{"formula": "planar-constrained hexagonal h-GaN with 8.33% of the cations replaced by Ca and 8.33% by Hf", "case": "fully relaxed, single Ga40Ca4Hf4N48 SQS", "xc": "r²SCAN", "remark": "not checked against measurements", "energy relative to the wurtzite phase [meV per formula unit]": 349.7}
{"formula": "Gd-doped layered hexagonal Al0.67Sc0.33N (8.33% of cation sites, layers held flat)", "case": "fully relaxed, single Al28Sc16Gd4N48 SQS", "xc": "HSE06 on r²SCAN+rVV10 geometries", "remark": "not checked against measurements", "energy relative to the wurtzite phase [meV per formula unit]": 104.0}
{"formula": "Er-doped layered hexagonal GaN (33.3% of cation sites, layers held flat)", "case": "fully relaxed, single Ga32Er16N48 SQS", "xc": "HSE06 on r²SCAN+rVV10 geometries", "remark": "not checked against measurements", "energy relative to the wurtzite phase [meV per formula unit]": 257.4}
{"formula": "planar-constrained hexagonal h-GaN with 16.7% of the cations replaced by Zn and 8.33% by Nb", "case": "fully relaxed, single Ga36Zn8Nb4N48 SQS", "xc": "r²SCAN", "remark": "not checked against measurements", "energy relative to the wurtzite phase [meV per formula unit]": 374.7}